rev-vdW-DF2 gives RhH(PF3)4 on Al/Rh-terminated RhAl(110) with 1.7 preadsorbed CH3CH(CH2)CH3 per nm² (simulation cell of 1.77 nm² in the surface plane) a longest Rh–P bond in the adsorbed species of 2.25 angstrom, a longest F–P bond in the adsorbed species of 1.58 angstrom and a Rh–H bond length in the adsorbate of 1.62 angstrom.